First-principles data

r2SCAN run on Sn2GaBa (P2_1/m, monoclinic) finished: bulk modulus = 41 GPa
r2SCAN run on Al3PtCa2 (P6_3/mmc, hexagonal) finished: bulk modulus = 82 GPa
r2SCAN run on PdSc6P2Se3 (C2/m, monoclinic) finished: bulk modulus = 90 GPa
r2SCAN run on Ga3Pt2PdSc3 (P-62m, hexagonal) finished: bulk modulus = 129 GPa
r2SCAN run on CuY2As (Amm2, orthorhombic) finished: bulk modulus = 84 GPa
r2SCAN+rVV10 run on C11H9F2NO2 (P-1, triclinic) finished: bulk modulus = 13 GPa
r2SCAN+U run on BiNiSc2O6 (R3) finished: bulk modulus = 159 GPa
r2SCAN+rVV10 run on Sn2Sb2Se5 (P-3m1, trigonal) finished: bulk modulus = 40 GPa
r2SCAN+U run on Co2CuF9 (C2, monoclinic) finished: bulk modulus = 104 GPa
r2SCAN run on Ti4CrRu3 (P4/mmm) finished: bulk modulus = 196 GPa
r2SCAN+rVV10 run on HfPbTl2S4 (C2/c, monoclinic) finished: bulk modulus = 49 GPa
r2SCAN run on RhNi4Hf (F-43m, cubic) finished: bulk modulus = 218 GPa
r2SCAN run on Al3AgMn2 (P4/mmm, tetragonal) finished: bulk modulus = 103 GPa
r2SCAN run on Sr2InReO6 (P21/c) finished: bulk modulus = 162 GPa
r2SCAN run on PdTi2Zr (P4/mmm, tetragonal) finished: bulk modulus = 126 GPa
r2SCAN run on RhCo2Y5 (I4/mcm, tetragonal) finished: bulk modulus = 70 GPa
r2SCAN run on L12 CuPd3 finished: bulk modulus = 180 GPa
r2SCAN run on GaMg4Y5 (P4/mmm, tetragonal) finished: bulk modulus = 48 GPa
r2SCAN run on Al5Ir4Ta (P4/mmm, tetragonal) finished: bulk modulus = 226 GPa
r2SCAN run on BiPd5Mg (P4/mmm, tetragonal) finished: bulk modulus = 129 GPa
r2SCAN run on Al4GaZn3Ba2 (P-4m2, tetragonal) finished: bulk modulus = 54 GPa
r2SCAN run on AgTi3C (Pm-3m, cubic) finished: bulk modulus = 165 GPa
r2SCAN run on AlCoV (Cmcm, orthorhombic) finished: bulk modulus = 175 GPa
r2SCAN run on Ba3Ga2H6P6O18 (R-3, rhombohedral) finished: bulk modulus = 64 GPa